At the ωB97M-V//r²SCAN+rVV10 level, the reaction O-H* + Ru(dmpd)2 → O-Ru(dmpd)* + Hdmpd (Ru(dmpd)2 = bis(2,4-dimethylpentadienyl)ruthenium) at a full inhibitor layer of bis(dimethylamino)dimethylsilane (bound by SiMe2(NMe2)2 + H* → SiC4H12N* + C2H7N; 2.1 per nm²) on amorphous SiO2 with 4.1 OH per nm² (1.45 nm² cell) (remark: not checked against measurements; from a constrained structure, not a true saddle; one patch of a glass that a learned potential made; the slab has a lower form) shows an energy of the transition state with respect to the separated reactants of 0.81 eV, a reaction barrier from the adsorbed state of 1.80 eV and a transition-state destabilization by the inhibitor (positive if raised), inhibited minus uninhibited surface at their respective best sites of 0.68 eV.